Calculated properties

crystal	symmetry	case	theory	remark	segregation energy (on the site nearest the fault plane, negative if bound) [eV]
GaN	P63mc	Y on Ga's site at the prismatic stacking fault on (11-20), with a shift of 1/2[1-101], charge 0	HSE06 on r2SCAN geometries	not checked against measurements	-0.315